Calculated properties

a study of an altermagnet's splitting in HSE06 (with r2SCAN+U's k-mesh correction) run on Mg₄Ni₃O₈ [#139] (remark: from a coarse k-mesh) finished: HSE06-calculated average altermagnetic (AM) splitting of opposite-spin bands = 0.059 eV